r2SCAN+rVV10 predicts that PtSn3Se4S4 (10-18) [P-3m1] has a surface energy of 0.49 J/m2. DFT-r2SCAN gives Au2S (221) [Pn-3m] a surface energy of 0.56 J/m2. r2SCAN+rVV10 predicts that In4BiTe2 (332) [I4_1/amd] has a surface energy of 0.38 J/m2. r2SCAN+rVV10 predicts that the (-122) surface of KNaSb2Se4 [P1] has a surface energy of 0.25 J/m2. r2SCAN+rVV10 gives Cs3AsTe3 (111) [P2_13] a surface energy of 0.22 J/m2. DFT-r2SCAN gives MgGeAs2 (010) [Pna2_1] a surface energy of 0.56 J/m2. r2SCAN+rVV10 gives AgBi4Te2 (0001) [P-3m1] a surface energy of 0.22 J/m2. r2SCAN+rVV10 predicts that BaAlON (001) [Pbca] has a surface energy of 1.06 J/m2. DFT (LDA) gives AgHg3 (10-12) [P-6m2] a surface energy of 0.59 J/m2. DFT-r2SCAN predicts that Sc2HfB4O (01-18) [R-3m] has a surface energy of 2.29 J/m2. DFT-r2SCAN gives Mg5Ga3 (101) [I4/mcm] a surface energy of 0.68 J/m2. DFT-r2SCAN gives wurtz-kesterite Cu2ZnSiS4 (011) a surface energy of 0.40 J/m2. r2SCAN+U predicts that PtTiO4 (100) [Cmmm] has a surface energy of 1.52 J/m2. r2SCAN+rVV10 gives GeSiB5 (31-1) [C2] (remark: may be polar) a surface energy of 2.33 J/m2. DFT-r2SCAN predicts that La3Cu3Bi4 (110) [I-43d] has a surface energy of 0.97 J/m2. DFT-r2SCAN predicts that TlAlO3 (100) [Pnma] has a surface energy of 1.23 J/m2.